Relaxed structures from a DFT study of Cu on In's site at the P core of the 90° Shockley partial in InP (F-43m)

They can include metastable forms and reference structures, such as a clean host or a free molecule. Learned potentials proposed many of the starting structures, and made any amorphous part.

The defect in the dipole's cell (CuIn287P288, net moment 2 μB), relaxed in r2SCAN:
576
Lattice="20.4103 -20.5032 0.021 22.9027 20.5032 -0.0398 0 0 16.707" pbc="T T T"
P 11.425 -10.677 0.02
P 21.134 -7.51 0.004
P 28.295 -7.261 0.003
In 23.437 -6.457 0.002
In 8.958 -6.399 0.013
In 30.688 -6.429 0.024
P 23.684 -3.873 -0.001
P 30.78 -3.861 0.01
P 37.698 -3.925 -0.002
P 8.861 -3.834 0.01
In 18.942 -3.006 0.001
In 26.076 -2.977 -0.008
P 19.323 -0.456 0.002
P 3.573 -0.441 0.02
In 8.173 0.446 0.037
P 36.894 2.944 -0.009
P 22.061 2.983 -0.007
P 15.006 3.107 -0.01
In 17.387 3.904 0
In 24.482 3.857 -0.011
P 17.441 6.446 0.007
P 24.595 6.415 -0.005
P 31.885 6.353 0.038
In 34.314 7.242 -0.009
In 19.835 7.284 -0.003
In 27.018 7.257 0
P 12.647 9.809 -0.012
P 19.842 9.835 0.004
P 27.053 9.82 -0.007
In 15.042 10.638 0.034
In 22.238 10.693 -0.009
In 29.475 10.668 0.006
P 29.442 13.235 -0.018
P 22.186 13.252 -0.017
In 17.393 14.032 -0.004
In 24.59 14.102 -0.024
In 19.643 17.501 -0.034
In 31.867 3.774 0.113
P 15.007 13.184 0.09
In 14.557 0.596 0.201
In 33.181 -3.084 0.29
P 33.937 -0.614 0.901
In 12.049 0.635 1.429
P 36.011 -0.625 1.738
P 22.168 -10.6 1.887
P 12.751 -3.722 1.944
In 17.537 -9.86 2.006
In 19.997 -6.469 2.006
In 12.685 -6.318 2.034
P 30.044 -0.501 2.007
In 25.372 0.436 1.99
In 40.867 0.463 2.027
P 11.435 3.065 2.005
In 6.746 3.915 2.027
In 13.799 3.97 2.046
In 9.05 7.308 2.034
In 23.231 17.517 2.044
P 22.87 20.063 2.027
P 17.641 -17.498 2.082
In 20.047 -16.609 2.082
P 19.927 -14.073 2.073
P 27.08 -14.053 2.07
In 15.044 -13.258 2.085
In 22.31 -13.117 2.073
P 15.066 -10.684 2.086
P 29.44 -10.662 2.077
In 31.848 -9.887 2.09
In 10.225 -9.786 2.113
In 24.569 -9.85 2.072
P 31.842 -7.352 2.094
P 17.537 -7.276 2.095
P 24.702 -7.282 2.071
P 10.238 -7.194 2.099
In 27.084 -6.432 2.08
P 20.1 -3.877 2.093
P 27.219 -3.869 2.076
P 5.22 -3.831 2.098
In 36.515 -3.136 2.101
In 7.644 -2.958 2.13
In 15.292 -2.955 2.062
In 22.515 -2.988 2.072
In 29.61 -3.043 2.093
P 15.856 -0.448 2.146
P 22.929 -0.437 2.059
In 4.757 0.448 2.11
In 18.249 0.42 2.125
P 4.394 2.986 2.063
P 18.498 2.978 2.09
P 25.702 2.986 2.064
In 35.552 3.722 2.076
In 20.897 3.849 2.088
In 28.159 3.817 2.073
P 35.516 6.315 2.066
P 21.001 6.408 2.088
P 28.241 6.386 2.082
P 13.844 6.495 2.084
In 30.678 7.228 2.131
In 16.253 7.276 2.096
In 23.403 7.275 2.086
P 16.247 9.818 2.117
P 23.435 9.836 2.082
P 30.708 9.811 2.094
In 18.639 10.668 2.095
In 25.847 10.688 2.08
P 18.589 13.22 2.094
P 25.81 13.252 2.069
In 20.975 14.09 2.075
In 28.227 14.107 2.072
P 20.845 16.646 2.055
In 34.221 -6.533 2.224
P 7.22 -0.409 2.217
P 33.037 2.88 2.25
P 34.168 -3.995 2.411
In 32.347 0.415 2.648
P 12.184 -0.401 3.851
P 39.582 -0.432 4.046
In 28.819 0.421 4.039
In 37.096 0.433 3.988
In 21.137 -9.865 4.076
In 11.613 -2.911 4.093
P 26.432 -0.444 4.132
In 1.139 0.45 4.142
P 14.909 2.983 4.123
P 36.861 2.973 4.145
P 7.915 3.129 4.143
In 39.303 3.852 4.122
In 10.301 3.979 4.098
P 10.26 6.506 4.121
P 24.442 16.645 4.137
In 19.643 17.533 4.13
P 21.235 -17.511 4.17
In 23.621 -16.621 4.168
P 16.288 -14.097 4.172
P 23.493 -14.082 4.154
In 18.715 -13.227 4.157
In 25.879 -13.227 4.171
P 11.433 -10.688 4.192
P 18.691 -10.677 4.158
P 25.831 -10.686 4.154
In 28.219 -9.861 4.163
In 13.859 -9.784 4.158
P 21.132 -7.29 4.158
P 28.239 -7.322 4.171
P 13.872 -7.192 4.151
In 30.647 -6.59 4.187
In 16.338 -6.393 4.165
In 23.53 -6.427 4.155
In 9.032 -6.282 4.188
P 30.638 -4.067 4.166
P 23.678 -3.859 4.165
P 37.709 -3.898 4.203
P 16.434 -3.818 4.193
P 9.055 -3.668 4.186
In 3.942 -3 4.177
In 18.912 -2.996 4.169
In 26.077 -2.996 4.16
P 3.55 -0.455 4.158
P 19.343 -0.449 4.239
In 14.646 0.421 4.203
In 21.778 0.426 4.177
P 29.353 2.942 4.184
P 22.08 2.981 4.169
In 17.313 3.834 4.169
In 24.5 3.849 4.156
P 31.882 6.345 4.243
P 17.404 6.392 4.184
P 24.612 6.414 4.166
In 19.804 7.25 4.176
In 34.317 7.228 4.16
In 12.658 7.311 4.171
In 27.033 7.271 4.167
P 12.64 9.844 4.176
P 19.827 9.806 4.179
P 27.078 9.842 4.164
In 15.051 10.625 4.213
In 22.223 10.675 4.171
In 29.502 10.713 4.174
P 22.176 13.234 4.163
P 29.505 13.298 4.155
In 17.395 14.05 4.188
In 24.577 14.089 4.155
In 8.262 0.624 4.315
In 31.85 3.766 4.332
P 15.028 13.162 4.266
In 32.922 -3.122 4.49
P 32.248 -0.633 5.129
In 10.96 0.632 5.798
P 30.169 -0.633 5.95
P 36.13 -0.498 6.132
In 40.826 0.444 6.141
P 22.266 -10.683 6.247
In 17.505 -9.826 6.244
In 19.968 -6.429 6.245
In 29.575 -3.128 6.239
In 25.341 0.451 6.249
P 4.393 2.995 6.237
P 11.427 3.091 6.192
In 28.124 3.847 6.245
In 13.847 3.882 6.234
P 13.833 6.43 6.245
In 9.058 7.304 6.22
P 25.805 13.24 6.241
In 20.973 14.096 6.247
In 28.221 14.092 6.238
P 20.838 16.655 6.222
In 23.225 17.524 6.221
P 22.861 20.073 6.182
P 17.612 -17.512 6.256
In 20.029 -16.643 6.259
P 19.908 -14.095 6.262
P 27.085 -14.055 6.266
In 15.086 -13.221 6.261
In 22.317 -13.232 6.257
P 15.064 -10.655 6.255
P 29.441 -10.661 6.255
In 31.844 -9.864 6.289
In 10.227 -9.789 6.278
In 24.664 -9.839 6.254
P 17.533 -7.261 6.257
P 24.698 -7.281 6.26
P 31.841 -7.327 6.299
P 10.236 -7.197 6.276
In 27.093 -6.454 6.264
In 12.681 -6.323 6.258
P 5.21 -3.85 6.256
P 20.102 -3.862 6.259
P 27.184 -3.897 6.262
P 12.74 -3.724 6.261
In 7.631 -2.97 6.254
In 22.525 -2.993 6.256
In 36.508 -3.045 6.275
In 15.256 -2.931 6.297
P 7.06 -0.451 6.293
P 22.931 -0.445 6.269
In 18.1 0.424 6.303
In 4.658 0.451 6.251
P 18.477 2.971 6.258
P 25.682 2.997 6.256
In 20.888 3.836 6.252
In 35.646 3.844 6.275
In 6.754 3.911 6.262
P 20.997 6.398 6.261
P 28.231 6.408 6.263
P 35.565 6.402 6.251
In 16.235 7.256 6.274
In 23.403 7.263 6.253
In 30.665 7.254 6.306
P 16.241 9.802 6.3
P 23.434 9.825 6.256
P 30.704 9.829 6.269
In 18.635 10.652 6.267
In 25.846 10.676 6.252
P 18.594 13.203 6.266
In 34.232 -6.523 6.369
P 15.619 -0.38 6.407
P 33.223 2.94 6.431
P 34.192 -3.98 6.486
In 33.846 0.464 6.819
P 10.533 -0.474 8.066
In 29.116 0.431 8.194
In 37.367 0.408 8.167
P 21.233 -17.517 8.349
In 25.892 -13.197 8.348
In 28.266 -9.813 8.348
P 13.896 -7.231 8.331
P 16.48 -3.849 8.348
In 11.288 -2.955 8.264
In 26.092 -2.969 8.346
P 39.756 -0.451 8.274
P 26.629 -0.436 8.263
In 1.13 0.439 8.332
In 21.74 0.43 8.336
P 36.887 2.938 8.344
P 7.939 3 8.324
P 22.061 2.982 8.347
P 29.389 2.972 8.312
P 15.006 3.106 8.344
In 10.282 3.949 8.296
In 24.481 3.857 8.343
In 39.303 3.861 8.321
P 24.595 6.414 8.349
P 10.252 6.479 8.305
In 34.315 7.242 8.344
In 12.658 7.274 8.332
P 12.645 9.809 8.341
P 27.053 9.82 8.347
In 22.238 10.693 8.344
P 29.442 13.235 8.335
P 22.185 13.252 8.337
In 17.392 14.031 8.35
In 24.59 14.102 8.329
P 24.46 16.661 8.309
In 19.643 17.499 8.319
In 23.623 -16.642 8.353
P 16.288 -14.087 8.359
P 23.513 -14.093 8.353
In 18.714 -13.231 8.358
P 11.426 -10.677 8.374
P 18.678 -10.674 8.358
P 25.87 -10.652 8.351
In 13.858 -9.809 8.353
In 21.1 -9.831 8.356
P 21.132 -7.267 8.358
P 28.297 -7.259 8.356
In 8.958 -6.399 8.367
In 16.348 -6.412 8.352
In 23.542 -6.414 8.356
In 30.693 -6.428 8.378
P 30.78 -3.861 8.363
P 37.697 -3.925 8.352
P 8.861 -3.834 8.364
P 23.688 -3.846 8.352
In 3.968 -2.987 8.351
In 18.934 -3.003 8.355
P 19.322 -0.456 8.356
P 3.575 -0.441 8.374
In 8.173 0.445 8.391
In 17.387 3.903 8.353
P 17.441 6.445 8.361
P 31.886 6.354 8.391
In 19.835 7.283 8.351
In 27.018 7.256 8.354
P 19.842 9.834 8.358
In 15.04 10.638 8.388
In 29.476 10.668 8.359
P 15.006 13.184 8.443
In 31.868 3.774 8.466
In 33.182 -3.084 8.643
In 14.555 0.595 8.553
P 33.936 -0.614 9.254
In 12.048 0.635 9.781
P 36.01 -0.626 10.093
P 12.751 -3.721 10.299
In 25.372 0.437 10.348
P 17.637 -17.502 10.438
In 20.047 -16.632 10.443
P 19.92 -14.087 10.447
P 27.085 -14.057 10.429
In 22.326 -13.223 10.448
P 15.047 -10.686 10.448
P 29.439 -10.662 10.44
In 31.849 -9.887 10.446
In 24.673 -9.83 10.45
P 31.841 -7.352 10.449
P 24.712 -7.271 10.447
In 27.105 -6.426 10.443
In 12.684 -6.316 10.395
P 27.22 -3.865 10.433
In 15.29 -2.954 10.423
In 22.52 -2.985 10.442
In 29.614 -3.042 10.449
P 30.045 -0.5 10.361
P 22.928 -0.435 10.414
In 40.865 0.458 10.383
P 4.395 2.984 10.425
P 18.498 2.976 10.444
P 25.702 2.987 10.418
P 11.435 3.065 10.359
In 35.552 3.721 10.433
In 20.896 3.848 10.442
In 28.159 3.816 10.427
In 6.749 3.909 10.383
In 13.799 3.97 10.399
P 35.515 6.316 10.421
P 21 6.407 10.442
P 28.242 6.386 10.435
P 13.844 6.495 10.438
In 9.055 7.308 10.39
In 16.253 7.276 10.449
In 23.403 7.275 10.439
P 23.434 9.835 10.436
P 30.71 9.812 10.448
In 18.638 10.668 10.448
In 25.846 10.688 10.434
P 18.588 13.22 10.448
P 25.81 13.252 10.422
In 20.974 14.09 10.428
In 28.227 14.108 10.426
P 20.845 16.646 10.409
In 23.231 17.516 10.398
P 22.87 20.063 10.382
In 15.044 -13.265 10.454
P 22.275 -10.675 10.46
In 10.226 -9.785 10.469
In 17.489 -9.835 10.468
P 17.521 -7.263 10.456
P 10.239 -7.194 10.453
In 19.958 -6.429 10.468
P 20.095 -3.857 10.455
P 5.22 -3.831 10.451
In 36.515 -3.138 10.455
In 7.644 -2.959 10.484
P 15.854 -0.447 10.499
In 4.757 0.445 10.466
In 18.248 0.418 10.482
In 30.679 7.228 10.485
P 16.246 9.818 10.471
In 34.221 -6.533 10.579
P 7.22 -0.41 10.572
P 33.036 2.881 10.604
P 34.167 -3.996 10.765
In 32.348 0.415 11.002
P 12.184 -0.401 12.203
In 37.096 0.433 12.342
In 11.613 -2.912 12.449
P 39.582 -0.431 12.402
In 28.819 0.421 12.394
P 21.235 -17.511 12.533
In 23.62 -16.621 12.534
P 16.288 -14.097 12.535
P 23.494 -14.082 12.549
In 18.716 -13.227 12.548
In 25.88 -13.227 12.526
P 11.433 -10.688 12.548
P 18.692 -10.677 12.55
P 25.832 -10.686 12.55
In 28.22 -9.861 12.532
In 13.859 -9.783 12.539
P 21.132 -7.29 12.549
P 28.239 -7.322 12.536
P 13.872 -7.192 12.509
In 30.647 -6.59 12.544
In 23.53 -6.427 12.547
In 9.031 -6.282 12.543
P 30.639 -4.067 12.521
P 23.679 -3.859 12.529
P 9.055 -3.668 12.541
In 3.942 -3 12.531
In 26.078 -2.996 12.522
P 3.549 -0.455 12.514
P 26.433 -0.444 12.487
In 1.139 0.45 12.499
In 21.777 0.426 12.536
P 29.354 2.942 12.538
P 14.909 2.983 12.477
P 22.08 2.98 12.522
P 36.861 2.973 12.5
P 7.915 3.129 12.499
In 17.313 3.833 12.522
In 24.5 3.849 12.511
In 39.303 3.852 12.483
In 10.301 3.979 12.452
P 17.404 6.392 12.537
P 24.612 6.414 12.519
P 10.26 6.505 12.478
In 19.803 7.25 12.529
In 34.318 7.228 12.518
In 12.658 7.311 12.526
In 27.033 7.271 12.52
P 12.64 9.844 12.531
P 19.827 9.806 12.532
P 27.077 9.841 12.517
In 22.223 10.675 12.524
In 29.502 10.713 12.527
P 22.176 13.234 12.516
P 29.505 13.298 12.508
In 17.395 14.051 12.542
In 24.577 14.089 12.508
P 24.442 16.645 12.491
In 19.643 17.533 12.485
In 21.138 -9.866 12.629
In 16.338 -6.393 12.559
P 37.709 -3.898 12.557
P 16.434 -3.818 12.551
In 18.912 -2.997 12.551
P 19.342 -0.449 12.596
In 14.644 0.422 12.557
P 31.882 6.346 12.596
In 15.051 10.625 12.567
P 15.028 13.162 12.62
In 8.26 0.624 12.671
In 31.85 3.766 12.687
In 32.922 -3.122 12.845
P 32.249 -0.633 13.483
In 10.961 0.632 14.151
P 30.169 -0.634 14.305
P 36.131 -0.497 14.488
In 40.828 0.449 14.497
P 11.427 3.091 14.546
P 22.861 20.073 14.537
P 17.616 -17.508 14.613
In 20.03 -16.62 14.62
P 19.916 -14.081 14.636
P 27.08 -14.052 14.625
In 15.086 -13.214 14.63
In 22.301 -13.126 14.633
P 15.084 -10.651 14.617
P 29.442 -10.661 14.618
In 24.561 -9.859 14.631
In 31.843 -9.864 14.645
In 10.226 -9.789 14.634
P 17.55 -7.274 14.618
P 24.689 -7.292 14.636
P 10.236 -7.197 14.63
In 27.073 -6.46 14.627
In 12.682 -6.324 14.618
P 5.21 -3.851 14.61
P 20.108 -3.883 14.621
P 27.184 -3.901 14.62
P 12.74 -3.725 14.616
In 29.572 -3.129 14.594
In 7.63 -2.971 14.608
In 22.521 -2.996 14.626
In 36.509 -3.043 14.629
P 7.058 -0.452 14.647
P 22.933 -0.446 14.624
In 4.657 0.453 14.607
In 25.341 0.45 14.605
P 4.391 2.996 14.599
P 18.477 2.973 14.612
P 25.683 2.997 14.61
In 20.888 3.836 14.605
In 28.124 3.847 14.6
In 35.647 3.845 14.632
In 6.751 3.916 14.617
In 13.846 3.883 14.588
P 13.833 6.431 14.599
P 20.997 6.399 14.614
P 28.23 6.408 14.616
P 35.566 6.402 14.606
In 9.053 7.304 14.576
In 16.234 7.256 14.628
In 23.403 7.263 14.606
P 23.434 9.825 14.609
P 30.703 9.829 14.622
In 18.636 10.652 14.62
In 25.846 10.676 14.605
P 18.595 13.203 14.62
P 25.805 13.239 14.594
In 20.973 14.096 14.601
In 28.221 14.091 14.591
P 20.839 16.655 14.576
In 23.225 17.525 14.575
In 17.554 -9.85 14.705
P 31.842 -7.327 14.655
In 20.006 -6.469 14.705
In 34.233 -6.522 14.723
In 15.257 -2.932 14.658
In 18.1 0.425 14.66
In 30.665 7.254 14.66
P 16.241 9.802 14.653
P 22.161 -10.608 14.82
P 34.193 -3.98 14.84
P 15.618 -0.38 14.761
P 33.224 2.94 14.785
In 33.847 0.464 15.173
P 10.533 -0.473 16.419
In 29.113 0.43 16.547
In 37.369 0.414 16.521
In 11.287 -2.954 16.617
P 26.629 -0.443 16.616
P 39.757 -0.449 16.628
In 10.28 3.949 16.649
P 21.233 -17.514 16.702
In 23.615 -16.615 16.706
P 16.309 -14.071 16.713
P 23.496 -14.076 16.706
In 25.869 -13.181 16.702
In 18.723 -13.119 16.711
P 18.907 -10.593 16.712
P 25.851 -10.643 16.704
In 13.862 -9.815 16.706
Cu 21.087 -9.823 16.708
In 28.24 -9.814 16.701
P 13.9 -7.234 16.684
In 16.362 -6.423 16.705
P 16.484 -3.853 16.701
In 3.967 -2.987 16.704
In 1.13 0.445 16.686
In 21.74 0.431 16.69
P 7.937 3.001 16.677
P 29.388 2.971 16.666
In 39.31 3.881 16.674
P 10.251 6.478 16.659
In 12.656 7.274 16.686
P 24.46 16.661 16.663
